Calculated properties

Within HSE06+D3(BJ), a sheet of NiTe (two layers, parallel, Te over a deeper Te) is found to have a work function of 4.99 eV.

Within MS0, A15 Cr3Rh [Pm-3n] is found to have a volume of 11.9 Å³/atom.

zinc cadmium titanium oxide (ZnCdTi2O6) [R3] (1 + 1 superlattice) was studied in DFT-r2SCAN (remark: doubtful), where its mean electron effective mass equals 2.37 m_e.

intermetallic Pt2CuIn [I4/mmm] was studied in TM (remark: doubtful: it includes the strain energy of another functional's geometry), where its formation energy equals -0.40 eV/atom.